{"compound": "SrCo2As2", "space_group": "I4/mmm", "method": "r2SCAN meta-GGA", "density of states at the Fermi level [per eV per atom]": 0.51}